Calculated properties

We ran MACE-MPA-0 (machine-learned potential) on Cu2MnI4 in I-42m and found that its formation energy is -0.42 eV per atom. When BaCuMg in P-6m2 is calculated with BLYP, the formation energy is -0.16 eV per atom.